{"compound": "gaseous SnMe3", "system": "name: trimethyltin", "method": "ωB97X-D3(BJ)", "Sn–C distance (center to ligand) [Å]": 2.152, "carbon–tin–carbon angle [deg]": 108}
{"compound": "gaseous Sn(iPr)", "system": "name: isopropyltin", "method": "ωB97X-D3(BJ)", "Sn–C distance (center to ligand) [Å]": 2.189}